a-Si3N4 with an areal density of 4.3 per nm² for NH2 and 4.3 per nm² for NH, reaction WF6 → WF5* + F* (opening one of the surface's Si-N bonds), 1.16 nm² cell; r²SCAN+rVV10 (remark: its edge-sharing tetrahedra may be unusually reactive; one patch of a glass that a learned potential made; the slab has a lower form); W-N distance of the bond formed in the reaction, in the product geometry: 1.89 Å; F-Si distance of the bond formed in the reaction, in the product geometry: 1.60 Å